As measured, Pt (Fm-3m) has a shear modulus of 64 GPa (approximate, sample dependent), a Young's modulus of 168 GPa (293 K), a C11 of 358 GPa (fcc) and a C12 of 250.7 GPa (fcc, 298 K).
Task: estimate the LDA result for platinum (Pt).
Answer: density of states within about 0.2 eV of the Fermi level 1.720 states/eV per atom, mean Fermi velocity 4.474 10⁵ m/s, shear modulus (Hill average) 72.87 GPa, Young's modulus (Hill average) 202.3 GPa, elastic constant C11 373.8 GPa and elastic constant C12 265.4 GPa

Q: What does GGA-PBEsol give for HfNbTi2Si4 (Pmmm)?
A: The density of states within about 0.2 eV of the Fermi level is 0.552 states/eV per atom.

Q: What does LDA give for AuBiS2 (P3m1) (at 6 GPa)?
A: The density of states within about 0.2 eV of the Fermi level is 0.349 states/eV per atom and the mean Fermi velocity is 3.885 10⁵ m/s.

Q: What does LDA give for Pb₂Ag₂CTe (P-6m2) (fixed Ba₂Ag₂CTe cell)?
A: The density of states within about 0.2 eV of the Fermi level is 0.373 states/eV per atom.

Q: What does GGA-PBE give for ZrTi₃Si₃Ge (Pm)?
A: The density of states within about 0.2 eV of the Fermi level is 0.297 states/eV per atom.

Task: estimate the GGA-PBE result for CoNiGe₂ (Pmm2) (fixed CoNiSn₂ cell).
Answer: density of states within about 0.2 eV of the Fermi level 0.615 states/eV per atom, mean Fermi velocity 2.549 10⁵ m/s, spin polarisation near the Fermi level -49.54 % and largest spin moment on one atom 0.946 μB

Q: What does LDA give for V₄Zn₅ (I4/mmm)?
A: The density of states within about 0.2 eV of the Fermi level is 0.656 states/eV per atom.

Q: What does GGA-PBE give for γ-molybdenum monocarbide (+0.75% [1-100]/[11-20] shear strain)?
A: The density of states within about 0.2 eV of the Fermi level is 0.212 states/eV per atom, the mean Fermi velocity is 5.591 10⁵ m/s, the energy relative to the unstrained cell is 0.364 meV/atom and the shear stress is 1.475 GPa.

Q: What does GGA-PBE give for NbVC (P3m1)?
A: The density of states within about 0.2 eV of the Fermi level is 0.574 states/eV per atom and the mean Fermi velocity is 2.359 10⁵ m/s.

Task: estimate the GGA-PBEsol result for NbTi₃C₄ (Pmmm) (+2.4% biaxial strain parallel to (001)) (remark: doubtful: the k-mesh, or the interpolation on it, may be too coarse).
Answer: density of states within about 0.2 eV of the Fermi level 0.258 states/eV per atom

Task: estimate the rev-vdW-DF2 result for VSnTiSe₆ (P3m1).
Answer: density of states within about 0.2 eV of the Fermi level 0.404 states/eV per atom, spin polarisation near the Fermi level 46.35 % and largest spin moment on one atom 1.247 μB

Task: estimate the GGA-PBEsol result for RhAl₅ (Amm2).
Answer: density of states within about 0.2 eV of the Fermi level 0.399 states/eV per atom

Q: What does MS2 give for BaNi₂As₂ (C2/m)?
A: The density of states within about 0.2 eV of the Fermi level is 0.679 states/eV per atom.

Task: estimate the r²SCAN result for RuCoNiSi₆ (P3m1) (at 1.5 gigapascals).
Answer: density of states within about 0.2 eV of the Fermi level 0.306 states/eV per atom

Q: What does GGA-PBEsol give for Ni4AgCuSn2 (Pm)?
A: The density of states within about 0.2 eV of the Fermi level is 0.603 states/eV per atom.

Task: estimate the SCAN result for Pb5C3Ge2 (P3m1) (at 4.5 GPa).
Answer: density of states within about 0.2 eV of the Fermi level 0.219 states/eV per atom

Task: estimate the GGA-PBEsol result for LaRu₃Si₂ (P6/mmm) (+2.4% biaxial strain parallel to (0001)).
Answer: density of states within about 0.2 eV of the Fermi level 0.763 states/eV per atom, energy relative to the unstrained cell 5.580 meV/atom and mean in-plane stress, positive in tension 1.595 GPa

Q: What does GGA-PBEsol give for Sr₂TiRuO₆ (P4/mmm) (-1.5% [100] uniaxial strain)?
A: The density of states within about 0.2 eV of the Fermi level is 0.382 states/eV per atom.

Task: estimate the GGA-PBEsol result for indium(I) selenide (In₂Se) (I4/mmm).
Answer: density of states within about 0.2 eV of the Fermi level 0.205 states/eV per atom and mean Fermi velocity 5.686 10⁵ m/s

Q: What does revTPSS give for Co2Pd2Mn (R3m)?
A: The density of states within about 0.2 eV of the Fermi level is 0.852 states/eV per atom, the spin polarisation near the Fermi level is -48.09 % and the largest spin moment on one atom is 3.474 μB.

Task: estimate the r²SCAN result for HfTa₂C₃ (Immm) (-1% biaxial strain parallel to (001)).
Answer: density of states within about 0.2 eV of the Fermi level 0.263 states/eV per atom, energy relative to the unstrained cell 4.944 meV/atom and mean in-plane stress, positive in tension -7.052 GPa

Task: estimate the r²SCAN result for Au4N3H3 (C2) (on the lattice of Au4N3F3).
Answer: density of states within about 0.2 eV of the Fermi level 0.432 states/eV per atom

Q: What does GGA-PBE give for NiAl2 (Immm) (+1.2% shear strain between [010] and [001])?
A: The density of states within about 0.2 eV of the Fermi level is 0.267 states/eV per atom, the mean Fermi velocity is 7.704 10⁵ m/s, the energy relative to the unstrained cell is 0.654 meV/atom and the shear stress is 1.296 GPa.

Q: What does RPBE give for Zr2VPd3Si3 (Amm2)?
A: The density of states within about 0.2 eV of the Fermi level is 0.472 states/eV per atom, the spin polarisation near the Fermi level is 17.06 % and the largest spin moment on one atom is 0.943 μB.